Calculated properties

* V₂La₃N₆ (I4/mmm): DFT (r2SCAN) formation energy -1.53 eV per atom
* CsSb₂F₇ (C2/c): r2SCAN+rVV10 theoretical band gap 4.81 eV
* RbBaP (P4/nmm): hybrid DFT (HSE06) theoretical band gap 1.37 eV
* Pt₃Sc₄Li (103) (I4/mmm): DFT (r2SCAN) surface energy 1.34 J/m²